Computed values

| compound | symmetry | system | functional | remark | result |
|---|---|---|---|---|---|
| MgCu$_{5}$ | C2/m | (100) surface, 15.5 Å slab | r2SCAN meta-GGA | - | DOS near E$_{F}$ (about ±0.2 eV) 0.289 states/eV per atom |
| Ag$_{4}$Au$_{5}$Cu | P2/m | - | r²SCAN+SOC | doubtful: it includes the strain energy of another functional's geometry | enthalpy of mixing ΔH$_{mix}$ from the P2/m end members Ag$_{9}$Cu and Au$_{9}$Cu -75.20 meV atom⁻¹ |